Crystal	Space group	System	Theory	Remark	Result
first transition state in the aqueous oxidation of the Si-H bond of Si(OSiH3)2(SiH3)-H (a cluster model of silicon's native oxide) by H2SO5	-	3 further explicit waters, etchant at 1 mol/L, its parts already together, multistep oxidation; at this point: Si-O forms and 3 H transfers	B3LYP-D4/C-PCM	-	Si-H distance (bond to the leaving group) 1.469 Å; magnitude of the imaginary frequency 265 cm-1; Si-O distance (forming bond) 1.943 Å; angle between the forming bond and the bond to the leaving group 88 degrees
hydroxylated (0001) slab of hexagonal La<sub>2</sub>O<sub>3</sub> (OH coverage: 10.0 nm⁻²)	-	O atom (bonded to H and C, and to La of the surface; donating an H bond to O) of intact adsorbed MeOH, surface coverage 0.83 nm⁻²	HSE06 ΔSCF on r2SCAN+rVV10 geometries	its lab check passed, but had no case like this; one of several forms of this termination; the surface is metastable, as it has a lower form; a bond of the surface opens; a little less sure, as it converged slowly	core-level O 1s binding energy (from the vacuum level of the adsorbate-free surface, calibrated to one measured line) 536.39 eV
indium gallium arsenide InGaAs<sub>2</sub>	-	primary knock-on gallium atom, CuAu-ordered zinc blende, PKA bonded to 4 As, 144-atom supercell, 0 K, recoil along [0.32 -1 -0.62], 23° from the nearest bond direction, impact parameter 1.0 Å to the As atom 2.3 Å ahead, single trajectory at E<sub>PKA</sub> = 24.8 eV	r2SCAN molecular dynamics	-	kinetic energy of the struck atom (at 654.65 fs) 0.21 eV; kinetic energy of the struck atom (at 982.46 fs) 0.19 eV; kinetic energy of the struck atom (at 1469.96 fs) 0.06 eV
the aqueous equilibrium [Ru(C2HO4)(H2O)5]⁺ ⇌ [Ru(C2O4)(H2O)4] + H2O + H⁺	-	ligand, in any protonation state: oxalate	DLPNO-CCSD(T)/CBS//B3LYP-D4 plus ωB97M-V/SMD solvation with no outer waters and a literature proton hydration energy	the same calculation in ωB97M-V/SMD missed its lab check; the method's mean absolute error on like measurements is 4.4 log units	pKa at 25 °C -1.6
HfSi2	Cmcm	C49 structure, axes c < a < b, in shear on (010) along [100], other stresses relaxed	r2SCAN	this method missed its lab check	ideal shear strength (first peak of the true stress) 15.8 GPa; ratio of the ideal strength to the shear modulus 0.133
hydroxylated monoclinic ZrO<sub>2</sub> (-111) facet with 4.5 μ-OH groups per nm²	-	surface Zr atom (bonded to 6 O and H; 1.8 Å below the adsorbate-free surface's top heavy atom) beside intact adsorbed SiH2(NHtBu)2, surface coverage 0.75 nm⁻²	PBEsol ΔSCF on r2SCAN+rVV10 geometries	its lab check passed, but had no case like this; a bond of the surface opens; less sure for a transition metal in a compound	core-level Zr 3d5/2 binding-energy shift (relative to the substrate's own line) 0.04 eV
In<sub>2</sub>O<sub>3</sub> (amorphous)	-	In atom (with a share of the trapped electrons; neighbours O at 2.14, 2.22, 2.22 and 2.29 Å; nearest metal In at 3.04 Å; 1.91 Å from the defect) at an O vacancy (charge 0; the missing O was bonded to 4 In; nearest metals In at 1.9 Å, In at 2.0 Å, In at 2.4 Å, In at 2.5 Å and In at 3.6 Å)	r2SCAN ΔSCF	not checked against measurements; a learned potential made the glass; it may ionize in a larger cell	core-level In 3d binding-energy shift (relative to its element's mean in the defect-free film) -0.34 eV
amorphous phase of In-Ga-Zn-O with 1:1:4 cation stoichiometry	-	In atom (bonded to 6 O; 3.74 Å from the defect) at interstitial H (charge +1; as a hydroxyl; nearest metals Zn at 2.4 Å, Zn at 2.5 Å, Zn at 2.5 Å, Zn at 2.7 Å and In at 3.2 Å)	r2SCAN	such values missed their lab check, which had only other elements; a learned potential made the glass	quadrupole coupling C_Q of ¹¹⁵In 43 MHz; field-gradient asymmetry η 0.63